Computed values

- cubic germanium [Fd-3m, No. 227], N replacing Ge at the 90° Lomer dislocation, Burgers vector 1/2⟨110⟩, line along ⟨110⟩, glide plane (001), core structure: 5/7 ring, one defect per 16.1 Å of line: HSE06 on r²SCAN geometries (remark: the same calculation in r2SCAN missed its lab check in Si; an electronic state is unsure; the crystal between the cell's cores is strongly sheared) binding energy to the dislocation (positive if they attract, charge +1) 2.14 eV
- C [Fd-3m], Si on C's site at the 90° Shockley partial, Burgers vector 1/6⟨112⟩, line along ⟨110⟩, glide plane (111), core structure: glide set, with the double-period reconstruction, one defect per 10.1 Å of line: r²SCAN (remark: this method missed its lab check in Si) binding energy to the dislocation (positive if they attract, Fermi level 0.01 eV above the valence band) 2.62 eV, binding energy to the dislocation (positive if they attract, Fermi level 3.88 eV above the valence band) 3.31 eV
- SiC [F-43m], C vacancy at the Si core of the 30° Shockley partial, Burgers vector 1/6⟨112⟩, line along ⟨110⟩, glide plane (111), core structure: glide set, with its core atoms paired along the line, one defect per 12.3 Å of line: r²SCAN (remark: this method missed its lab check in Si) binding energy to the dislocation (positive if they attract, Fermi level 0.49 eV above the valence band) 1.00 eV, binding energy to the dislocation (positive if they attract, Fermi level 1.72 eV above the valence band) 2.32 eV
- cubic indium phosphide [F-43m, No. 216], Ge_In at the perfect screw dislocation, Burgers vector 1/2⟨110⟩, line along ⟨110⟩, core structure: glide set, reconstructed with a double period, one defect per 16.7 Å of line: HSE06 on r²SCAN geometries (remark: the same calculation in r2SCAN missed its lab check in Si) binding energy to the dislocation (positive if they attract, Fermi level 0.55 eV above the valence band) 0.31 eV, binding energy to the dislocation (positive if they attract, Fermi level 1.25 eV above the valence band) 0.56 eV
- hexagonal gallium nitride [P6_3mc, No. 186], interstitial hydrogen at an a-type threading edge dislocation (TED), Burgers vector 1/3⟨11-20⟩, line along [0001], glide plane (1-100), core structure: 8 ring, one defect per 10.4 Å of line: HSE06 on r²SCAN geometries (remark: the same calculation in r2SCAN missed its lab check in Si; the clean core has a lower form, which was corrected for; the core shifts or is rebuilt, so it depends on the defects' spacing) binding energy to the dislocation (positive if they attract, Fermi level 0.65 eV above the valence band) 2.60 eV, binding energy to the dislocation (positive if they attract, Fermi level 2.84 eV above the valence band) 4.02 eV
- cubic silicon [Fd-3m, No. 227], Pd_i at the interstitial-type Frank partial, Burgers vector 1/3⟨111⟩, line along ⟨110⟩, fault plane (111), core structure: 5/7 ring, with every atom fourfold, one defect per 15.4 Å of line: r²SCAN (remark: this method missed its lab check) binding energy to the dislocation (positive if they attract, Fermi level 0.16 eV above the valence band) 1.04 eV, binding energy to the dislocation (positive if they attract, Fermi level 0.42 eV above the valence band) 1.04 eV
- hexagonal aluminum nitride [P6_3mc, No. 186], substitutional Ni on the Al site at a pure-screw threading dislocation (b = c), Burgers vector [0001], line along [0001], lowest core structure found, one defect per 10.0 Å of line: r²SCAN (remark: this method missed its lab check in Si) binding energy to the dislocation (positive if they attract, charge -1) 2.72 eV, binding energy to the dislocation (positive if they attract, charge +1) 4.24 eV, binding energy to the dislocation (positive if they attract, charge 0) 2.61 eV
- W [Im-3m], Pt on W's site at the ⟨100⟩ edge dislocation, Burgers vector ⟨100⟩, line along ⟨011⟩, glide plane (011), one defect per 8.9 Å of line: RPBE on PBEsol geometries (remark: the same calculation in r2SCAN missed its lab check) binding energy to the dislocation (positive if they attract) 1.84 eV
- GaAs [F-43m], As vacancy at the As core of the Frank partial of vacancy type, Burgers vector 1/3⟨111⟩, line along ⟨110⟩, fault plane (111), lowest core structure found, one defect per 16.0 Å of line: r²SCAN (remark: this method missed its lab check in Si; may include the metastable core's own relaxation) binding energy to the dislocation (positive if they attract, charge 0) 3.11 eV
- AlSb [F-43m], interstitial H at the Sb core of the 30° Shockley partial, Burgers vector 1/6⟨112⟩, line along ⟨110⟩, glide plane (111), core structure: glide set, with its core atoms paired along the line, one defect per 17.5 Å of line: dielectric-dependent r²SCAN hybrid on r²SCAN geometries (remark: the same calculation in r2SCAN missed its lab check in Si; the core shifts or is rebuilt, so it depends on the defects' spacing; includes the potential of a charged line, which depends on the cell) binding energy to the dislocation (positive if they attract, charge -1) 0.96 eV
- cubic gallium phosphide [F-43m, No. 216], substitutional As on the Ga site at the Ga core of the undissociated 60° dislocation, Burgers vector 1/2⟨110⟩, line along ⟨110⟩, glide plane (111), core structure: glide set, with a 5/7 ring and a single period, one defect per 15.4 Å of line: dielectric-dependent r²SCAN hybrid on r²SCAN geometries (remark: the same calculation in r2SCAN missed its lab check in Si) binding energy to the dislocation (positive if they attract, Fermi level at mid-gap, charge 0 at the core and +1 in the bulk) 3.01 eV
- cubic rhodium [Fm-3m, No. 225], substitutional Re on the Rh site at the 1/2⟨110⟩ edge dislocation, Burgers vector 1/2⟨110⟩, line along ⟨112⟩, glide plane (111), one defect per 9.3 Å of line: PBEsol (remark: the same calculation in r2SCAN missed its lab check in other metals) binding energy to the dislocation (positive if they attract) 0.16 eV
- cubic zinc telluride [F-43m, No. 216], H_i at the core of the undissociated screw dislocation, Burgers vector 1/2⟨110⟩, line along ⟨110⟩, lowest core structure found, one defect per 17.3 Å of line: HSE06 on r²SCAN geometries (remark: the same calculation in r2SCAN missed its lab check in Si) binding energy to the dislocation (positive if they attract, Fermi level at mid-gap, charge -1 at the core and +1 in the bulk) 1.45 eV, binding energy to the dislocation (positive if they attract, charge +1) 0.92 eV, binding energy to the dislocation (positive if they attract, charge -1) 1.50 eV
- cubic cadmium telluride [F-43m, No. 216], Ag_i at the core of the undissociated screw dislocation, Burgers vector 1/2⟨110⟩, line along ⟨110⟩, core structure: shuffle set, in the middle of a six-membered ring, one defect per 18.5 Å of line: dielectric-dependent r²SCAN hybrid on r²SCAN geometries (remark: the same calculation in r2SCAN missed its lab check in Si; the core shifts or is rebuilt, so it depends on the defects' spacing) binding energy to the dislocation (positive if they attract, charge +1) 0.62 eV
- cubic gallium antimonide [F-43m, No. 216], Mg substituting for Ga at the Ga core of a 30° Shockley partial, Burgers vector 1/6⟨112⟩, line along ⟨110⟩, glide plane (111), core structure: glide set, with its core atoms paired along the line, one defect per 17.3 Å of line: r²SCAN (remark: this method missed its lab check in Si; includes the potential of a charged line, which depends on the cell) binding energy to the dislocation (positive if they attract, Fermi level 0.09 eV above the valence band) 0.22 eV, binding energy to the dislocation (positive if they attract, Fermi level 0.36 eV above the valence band) 0.22 eV
- cubic boron arsenide [F-43m, No. 216], Ge_B at the As core of the 30° Shockley partial dislocation, Burgers vector 1/6⟨112⟩, line along ⟨110⟩, glide plane (111), core structure: glide set, with its core atoms paired along the line, one defect per 13.5 Å of line: r²SCAN (remark: this method missed its lab check in Si; includes the potential of a charged line, which depends on the cell) binding energy to the dislocation (positive if they attract, charge +1) 0.50 eV
- cubic tantalum [Im-3m, No. 229], substitutional Ni on the Ta site at the 1/2⟨111⟩ edge dislocation, Burgers vector 1/2⟨111⟩, line along ⟨112⟩, glide plane (110), one defect per 8.0 Å of line: r²SCAN on PBEsol geometries (remark: this method missed its lab check) binding energy to the dislocation (positive if they attract) 0.92 eV
- ZnSe [F-43m], Na on Zn's site at the Zn core of the 30° Shockley partial, Burgers vector 1/6⟨112⟩, line along ⟨110⟩, glide plane (111), core structure: glide set, unreconstructed, one defect per 16.0 Å of line: dielectric-dependent r²SCAN hybrid on r²SCAN geometries (remark: the same calculation in r2SCAN missed its lab check in Si; includes the potential of a charged line, which depends on the cell) binding energy to the dislocation (positive if they attract, charge -1) 0.94 eV
- AlAs [F-43m], S on As's site at the As core of the 30° Shockley partial, Burgers vector 1/6⟨112⟩, line along ⟨110⟩, glide plane (111), core structure: glide set, with its core atoms paired along the line, one defect per 16.1 Å of line: HSE06 on r²SCAN geometries (remark: the same calculation in r2SCAN missed its lab check in Si; includes the potential of a charged line, which depends on the cell) binding energy to the dislocation (positive if they attract, Fermi level at mid-gap, charge -1 at the core and +1 in the bulk) 0.95 eV, binding energy to the dislocation (positive if they attract, charge +1) 0.10 eV